Simulation summary

Co3Pd5 (P4/mmm) | r2SCAN | bulk modulus: 186 GPa